- LiMn(CO3)2 (space group P-1): HSE06 hybrid DFT calculated minimum direct energy gap 3.12 eV